DFT results

C2H12GaN2O11P3 (Cc) by r2SCAN+rVV10 -> E(VB) − E(VB−1) 0.00 eV
Kurrol's salt (NaPO3) (P21/c) by r2SCAN meta-GGA -> E(VB) − E(VB−1) 0.00 eV
beta-CsBiS2 (P21/c) by r2SCAN+rVV10 -> E(VB) − E(VB−1) 0.00 eV
LiSbSeS (Cc) by r2SCAN meta-GGA -> E(VB) − E(VB−1) 0.05 eV
Y2MgNiO6 (R-3) by r2SCAN+U -> E(VB) − E(VB−1) 0.45 eV
SnGe2S6 (C2/c) by r2SCAN+rVV10 -> E(VB) − E(VB−1) 0.03 eV
Si(CN2)2 (Pn-3m) by r2SCAN meta-GGA -> E(VB) − E(VB−1) 0.00 eV
WPb2O5 (C2/m) by r2SCAN meta-GGA -> E(VB) − E(VB−1) 0.22 eV